Computed values

With r²SCAN ΔSCF on r²SCAN+rVV10 geometries, we obtain for a surface Ni atom (bonded to 5 Si, and to Al of the adsorbate; 0.1 Å below the adsorbate-free surface's top heavy atom) beside intact adsorbed AlEt3 on clean (010) face of orthorhombic NiSi (Pnma, shortest axis b) (coverage 0.89 per nm²) (remark: its lab check passed, but had no case like this; the thin slab distorts; the surface is metastable, as it has a lower form; its calibration, in a metal, may not carry over; at best metastable, as a reacted form is lower) a core-level Ni 2p3/2 binding energy (from the Fermi level, calibrated to one measured line) of 853.18 eV.

With PBEsol ΔSCF on r²SCAN+rVV10 geometries, we obtain for a surface Ni atom (bonded to 6 Al and 4 Ni, and to Ga of the adsorbate; 0.2 Å below the adsorbate-free surface's top heavy atom; one of 2 alike) beside reacted GaMe3 (split into C2H6Ga (on Ni) and CH3 (on Al and Ni)) on clean NiAl(110) (coverage 1.08 per nm²) (remark: its lab check passed, but had no case like this; other products may be lower) a core-level Ni 2p3/2 binding energy (from the Fermi level, calibrated to one measured line) of 852.81 eV and a core-level Ni 2p3/2 binding-energy shift (relative to the substrate's own line) of -0.06 eV.

With RPBE ΔSCF on r²SCAN+rVV10 geometries, we obtain for a surface Ni atom (bonded to 12 Ni; 1.7 Å below the surface's top heavy atom; one of 16 alike) of pristine nickel (100) substrate (remark: its calibration, in a metal, may not carry over; about the mean of a spin-split line) a core-level Ni 2p3/2 binding energy (from the Fermi level, calibrated to one measured line) of 852.10 eV.

Calculations on a Ni atom (bonded to 4 C) of gaseous tetracarbonylnickel (Ni(CO)4) (isolated molecule) with PBEsol ΔSCF on r²SCAN+rVV10 geometries (remark: its lab check passed, but lacked some of these elements; its calibration, in a metal, may not carry over; less sure for a transition metal in a compound) yield a core-level Ni 2p3/2 binding energy (from the vacuum level, calibrated to one measured line) of 861.77 eV.

With RPBE ΔSCF on r²SCAN+rVV10 geometries, we obtain for a Ni atom (bonded to 2 O and 2 N) of gaseous bis(1-dimethylamino-2-propoxo)nickel (Ni(dmap)2) (isolated molecule) (remark: its lab check passed, but lacked some of these elements; its calibration, in a metal, may not carry over; functionals disagree widely; less sure for a transition metal in a compound) a core-level Ni 2p3/2 binding energy (from the vacuum level, calibrated to one measured line) of 858.63 eV.